Computed values

formula & symmetry & system & theory & remark & result \\
\hline
clean Ru(0001) surface & - & reaction Ta(NMe2)5 → Ta(NMe2)4* + NMe2* (Ta(NMe2)5 = pentakis(dimethylamido)tantalum) at a full inhibitor layer of aniline (bound by aniline → C6H6N* + ½ H2; 1.9 per nm²), less one molecule per cell,, at a gas pressure of 10 Pa, in a 1.57 nm² simulation cell & transition-state theory on r2SCAN+rVV10 & not checked against measurements; an unconfirmed saddle; the product can fall back, so it assumes a further step that takes 1 s; with estimated vibrations & log10 of the net rate per site in s⁻¹, ignoring competing reactions (150 °C) 3.5; log10 of the net rate per site in s⁻¹, ignoring competing reactions (250 °C) -0.5; log10 of the net rate per site in s⁻¹, ignoring competing reactions (350 °C) -3.5 \\
Ni in place of one Rh atom 0.5 Å below the Si-terminated MnP-type RhSi(011) surface & - & axes b < a < c & rev-vdW-DF2 & - & height of Ni above the clean surface's top atoms -0.63 Å; displacement of Ni from the lattice site 0.11 Å; distance from Ni to the nearest Si 2.30 Å; distance from Ni to the nearest Rh 2.72 Å; Bader charge of Ni -0.33 e; largest displacement of a host atom 0.06 Å \\
clean (0001) face of hexagonal-phase La$_2$O$_3$ & - & reaction La(hfac)2* + Hhfac(g) → La(hfac)3* + H* (on O) at a top La atom (originally bonded to 6 O), 1.20 nm² supercell & rev-vdW-DF2//r2SCAN+rVV10 & not checked against measurements; a state may be metastable; crowded by its periodic images & reaction energy of the ligand's uptake -1.87 eV \\
amorphous In-Ga oxide (In:Ga = 3:1) & - & Ga atom (bonded to 5 O; 2.77 Å from the defect) at interstitial H (charge -1; as H on metal; nearest metals In at 1.8 Å, In at 1.9 Å, Ga at 2.8 Å, Ga at 3.0 Å and Ga at 3.7 Å) & r²SCAN & such values missed their lab check; a learned potential made the glass; usually not the lowest form at this charge & quadrupole coupling C_Q of ⁷¹Ga 16.7 MHz; field-gradient asymmetry η 0.53 \\
Al1 Pt1 & #198 & suspended 1.09 nm diameter [111]-oriented nanowire, modeled as a periodic Al$_{27}$Pt$_{27}$ cell of 54 atoms & RPBE on rescaled r2SCAN geometries & this method missed its lab check on elements' work functions; partly reconstructed from the ideal cut & work function 4.32 eV \\
hafnium oxide & #29 & point defect $\mathrm{Ni_{i}}$ & HSE & a lower state may be missing; this method missed its lab check on levels & zero phonon line (electron capture at charge +2) 3.35 eV; relaxation energy (electron capture at charge +2) 1.76 eV; mean phonon energy (electron capture at charge +2) 50 meV; lower bound on the Huang Rhys factor (electron capture at charge +2) 35.2; classical barrier to nonradiative capture (electron capture at charge +2) 0.36 eV; emission peak if radiative (electron capture at charge +2) 1.59 eV \\
gaseous Mo(CO)5(OH2) & - & name: aquapentacarbonylmolybdenum & binary-encounter-Bethe (BEB) theory on Hartree-Fock orbitals with an ωB97M-V threshold & not checked against measurements; its ionization threshold is unsure; Hartree-Fock's electronic state may differ from DFT's & total electron-impact ionization cross section at 8 eV 0.156 Å²; total electron-impact ionization cross section at 10 eV 1.22 Å²; total electron-impact ionization cross section at 12 eV 2.28 Å²; total electron-impact ionization cross section at 15 eV 3.57 Å²; total electron-impact ionization cross section at 20 eV 6.47 Å²; total electron-impact ionization cross section at 30 eV 12.7 Å² \\
Ru in place of one Ir atom in the top plane of the Ir(111) surface & - & - & rev-vdW-DF2 & - & height of Ru above the clean surface's top atoms -0.03 Å; displacement of Ru from the lattice site 0.03 Å; distance from Ru to the nearest Ir 2.65 Å; Bader charge of Ru 0.28 e; largest displacement of a host atom 0.02 Å \\
the reaction CH3C(C)NC* → CH3CC* + CN* on Al/Co-terminated CoAl(110) & - & - & rev-vdW-DF2 & not checked against measurements; the program warned about an electronic state & reaction energy (each species adsorbed separately) -0.17 eV \\
dissociation of aqueous [Co(C$_3$H$_2$O$_4$)(H$_2$O)$_4$] into H⁺ and [Co(C$_3$H$_2$O$_4$)(OH)(H$_2$O)$_3$]⁻ & - & ligand, in any protonation state: malonate & r2SCAN-D4/SMD//B3LYP-D4 with no outer waters and a literature proton hydration energy & the same calculation in ωB97M-V/SMD missed its lab check; the method's mean absolute error on like measurements is 4.0 log units & pKa at 25 °C 11.9 \\
β-Si$_3$N$_4$(0001) with NH$_2$ and NH coverages of 6.0 and 6.0 nm⁻² & - & band of the Si-N stretch of NH2 bonded to Si (mixed with the motion of the slab's own bonds; one mode per cell) at the reacting site before the step Mo(CO)6 → Mo(CO)5* + CO, 1.5 nm² surface cell & r2SCAN+rVV10 & such values missed their lab check in r2SCAN+rVV10 & harmonic wavenumber 837 cm-1; harmonic wavenumber with D in place of H 796 cm-1 \\
V_O with added N near the a-SiO$_2$/a-InGaZnO$_4$ interface (model 2) & - & 1.3 Å into the a-InGaZnO$_4$ from interface 2 & TASK & one site in one model; includes a wider rearrangement of the stack; the same calculation in HSE06 missed its lab check & transition level above valence band of amorphous InGaZnO4 (+2/-1) 1.08 eV \\
monoclinic ZrO$_2$ (P21/c) alloyed with Ti at 6.25% of the metal sites & - & +3% biaxial strain relative to the polar phase's (111) plane, lowest-energy orientation for this phase, one Zr$_{30}$Ti$_2$O$_{64}$ SQS cell & DFT-LDA & not checked against measurements & mean static permittivity (at fixed strain) 22.4; static permittivity normal to the film (at fixed strain, with its long axis at about 55° to the film's normal, its twofold axis at about 55° to the film's normal and the normal within its obtuse angle) 22.6; mean optical permittivity 5.58; lowest principal static permittivity (at fixed strain) 17.8; middle principal static permittivity (at fixed strain) 23.8; highest principal static permittivity (at fixed strain) 25.7 \\
ordered Hf$_{0.5}$Zr$_{0.5}$O$_2$ & #7 & $\mathrm{Al_{Hf}}$-$\mathrm{C_{O}}$ pair, polar o-phase, (001) planes stacked Hf/Zr/Hf/Zr, q = +3, O site with 2 × d(Hf–O) of 2.04–2.13 Å and 1 × d(Zr–O) of 2.17 Å & r²SCAN & - & Bader charge of O (one atom 3.0 Å from the defect's centre) -1.32 e; Bader charge of O (one atom 3.4 Å from the defect's centre) -1.32 e; Bader charge of Zr (mean over 2 atoms 3.5 Å from the defect's centre) 2.66 e; Bader charge of Hf (one atom 3.6 Å from the defect's centre) 2.62 e; Bader charge of Zr (mean over 2 atoms 3.7 Å from the defect's centre) 2.69 e; Bader charge of O (mean over 2 atoms 3.7 Å from the defect's centre) -1.36 e \\
a-In-Ga-O (cation ratio In:Ga = 1:5) & - & O atom (bonded to 3 Ga; 3.16 Å from the defect) at an O vacancy holding one H (charge -1; as H on metal; the missing O was bonded to 3 Ga; nearest metals Ga at 1.6 Å, In at 1.8 Å, Ga at 2.1 Å, Ga at 3.1 Å and Ga at 3.4 Å) & r²SCAN & such values missed their lab check; a learned potential made the glass; metals trap two of the electrons, and in HSE06 such forms are almost never as stable as charge +1 & quadrupole coupling C_Q of ¹⁷O 5.27 MHz; field-gradient asymmetry η 0.23 \\
monoclinic ZrO2 & P21/c & Cl on O's site next to Mg on Zr's site, charge +3, at a 3-fold site of O, C1 symmetry & PBEsol at r2SCAN's lattice & - & mean distance from Cl to 2 O neighbours (for the defect's Cl) 1.671 Å \\
amorphous In-Zn oxide (In:Zn = 1:3) & - & In atom (bonded to 5 O at 2.08 to 2.19 Å), defect-free, quenched sample 1 & r2SCAN with semicore states & such values missed their lab check, which had only other elements; a learned potential made the glass & quadrupole coupling C_Q of ¹¹⁵In 270 MHz \\
an O vacancy near the interface of amorphous Al2O3 on amorphous InGa3Zn2O8 & - & 5.2 Å into the amorphous Al2O3 from interface 1 & HISS & one site in one model; one charge is only metastable; the same calculation in HSE06 missed its lab check & transition level above valence band of amorphous InGa3Zn2O8 (+1/0) 4.34 eV \\
reactant complex of the gas-phase reaction Hf(N(CH3)2)4 + Si(OH)(NH2)3 → Hf(OSi(NH2)3)(N(CH3)2)3 + HN(CH3)2 & - & singlet; second reactant: a molecular model of a silanol on nitride; surface modeled: silicon nitride & ωB97X-D3(BJ) & - & Hf-N distance (bond that the reaction breaks) 2.10 Å; Hf-N Mayer bond order (bond that the reaction breaks) 0.83; H-O distance (bond that the reaction breaks) 0.99 Å; H-O Mayer bond order (bond that the reaction breaks) 0.87; Hf-O distance (bond that the reaction forms) 3.80 Å; Hf-O Mayer bond order (bond that the reaction forms) 0.00 \\
the gas-phase dissociation SiH(NHtBu)2⁻ → SiH(NHtBu)⁻ + NHtBu & - & - & ωB97M-V//ωB97X-D3(BJ) & not checked against measurements & dissociation energy at 0 K 3.55 eV \\
amorphous SiO$_2$ dried to 1.4 free OH per nm², with strained Si atoms exposed & - & reaction SiCl4 → SiCl3* + Cl*, surface cell area 1.45 nm² & optB88-vdW//r2SCAN+rVV10 & not checked against measurements; one patch of a glass that a learned potential made; the slab has a lower form & reaction energy (from the separated reactants to the adsorbed products) -3.23 eV \\
HfO$_2$ in the tetragonal P42/nmc phase with 6.25% yttrium and 6.25% niobium substitution on the cation sublattice & - & 0% biaxial strain relative to the polar phase's (001) plane, lowest-energy orientation for this phase, one Hf$_{28}$Y$_2$Nb$_2$O$_{64}$ SQS cell & DFT-LDA & not checked against measurements; the tetragonal cell is distorted, and is tetragonal only on average & mean optical permittivity 5.23 \\
gaseous VBr4 & - & name: vanadium tetrabromide & binary-encounter-Bethe (BEB) theory on Hartree-Fock orbitals with an ωB97M-V threshold & not checked against measurements; its ionization threshold is unsure; Hartree-Fock's electronic state may differ from DFT's & total electron-impact ionization cross section at 10 eV 0.162 Å²; total electron-impact ionization cross section at 12 eV 0.717 Å²; total electron-impact ionization cross section at 15 eV 3.19 Å²; total electron-impact ionization cross section at 20 eV 7.97 Å²; total electron-impact ionization cross section at 30 eV 13.5 Å²; total electron-impact ionization cross section at 50 eV 17.5 Å² \\
TiSi2 & Fddd & jump of one host Si atom into a neighboring Si vacancy, 2.67 Å jump with fractional vector 0, 0.32, 0, with a the shortest axis and c the longest & LAK + a wind-force scattering model & the same calculation in r2SCAN missed its lab check; its sign is often wrong in transition metals & electron-wind coefficient K, the wind's effective charge times the resistivity (negative if pushed along the electron flow) (current along the jump) -108 μΩ cm \\
substitutional F on the Se site in a freestanding pentagonal PdSe$_2$ monolayer & - & - & HSE & such values missed their lab check & transition level above valence band (+1/0) -0.13 eV; transition level below conduction band (+1/0) 2.34 eV; transition level relative to the vacuum level (+1/0) -6.10 eV; transition level above valence band (0/-1) 1.73 eV; transition level below conduction band (0/-1) 0.49 eV; transition level relative to the vacuum level (0/-1) -4.25 eV \\
bond scission in CH$_2$CHC* yielding CHCHC* + H* on hexagonal MoSi$_2$(10$\bar{1}$1) terminated by Si atoms & - & - & rev-vdW-DF2 & this method missed its lab check & activation barrier from the adsorbed reactant 0.58 eV \\
InGaZnO$_4$ with an amorphous structure & - & Zn atom (bonded to 4 O; 3.48 Å from the defect) at an O vacancy holding one H (charge -1; as H on metal; the missing O was bonded to 1 In and 3 Zn; nearest metals Zn at 1.7 Å, Zn at 1.9 Å, Zn at 2.6 Å, In at 3.1 Å and Ga at 3.3 Å) & r²SCAN & such values missed their lab check; a learned potential made the glass; metals trap two of the electrons, and in HSE06 such forms are almost never as stable as charge +1 & quadrupole coupling C_Q of ⁶⁷Zn 19.9 MHz; field-gradient asymmetry η 0.26 \\
gas-phase reaction PH2(OtBu) → PH + tBuOH & - & - & PBE0-D3(BJ) & not checked against measurements & reaction enthalpy at 298 K 205.5 kJ/mol; reaction entropy at 298 K and 1 bar 156 J/(mol K) \\
gas-phase reaction Cu(acac)(C2Me2) → Cu(acac) + butyne & - & C2Me2: 2-butyne, acac: acetylacetonato, butyne: 2-butyne & a collision-limit estimate on PBE0-D3(BJ) & not checked against measurements & log10 of an upper bound on the high-pressure rate constant in s⁻¹ (200 °C) 0.6; log10 of an upper bound on the high-pressure rate constant in s⁻¹ (300 °C) 3.8; log10 of an upper bound on the high-pressure rate constant in s⁻¹ (400 °C) 6.0 \\
Si-terminated PtSi(011) slab (axes b < a < c) carrying adsorbed CH$_2$C & - & - & rev-vdW-DF2 & the surface itself rearranges & net Bader charge on the adsorbate -1.22 e; work function change on adsorption (one adsorbate per 1.58 nm²) -0.25 eV; highest harmonic wavenumber of the adsorbate 3093 cm-1 \\
pair of neutral Sc and Tc atoms in vacuum & - & sign convention: + for a positive Tc end, state: lowest found & scalar-relativistic r2SCAN & - & dipole moment (0.25 Å apart) 1.78 D; dipole moment (0.3 Å apart) 1.10 D; dipole moment (0.35 Å apart) -0.90 D; dipole moment (0.4 Å apart) -1.77 D; dipole moment (0.45 Å apart) -3.53 D; dipole moment (0.5 Å apart) -4.84 D \\
clean W(110) surface & - & Hf atom (bonded to 4 I, and to 4 W of the surface) of intact adsorbed HfI4, at a coverage of 0.88/nm² & r2SCAN+rVV10 & partly dissociated, with a bond stretched by over 18% & shortest bond length Hf-I 2.86 Å; longest bond length Hf-I 3.20 Å; shortest bond length Hf-W (to the surface) 2.75 Å; longest bond length Hf-W (to the surface) 3.08 Å; height above the adsorbate-free surface's top heavy atom 2.2 Å \\